Crystal; Symmetry; Case; Theory; Mean atomic volume [Å³ per atom]
InB3P4; R3m; at 10 GPa; GFN1-xTB (tight binding); 14